DFT results

Al$_{5}$P$_{2}$SbAs$_{2}$ (space group #5)
functional: HSE
remark: doubtful: it includes the strain energy of another functional's geometry
mixing energy relative to Al$_{5}$P$_{2}$As$_{3}$ and Al$_{5}$P$_{2}$Sb$_{3}$ in the C2 structure: 9.609 meV/atom